DFT results

Ca2SiO4 (C2/c) by r2SCAN meta-GGA -> stiffness coefficient c46 -6.2 GPa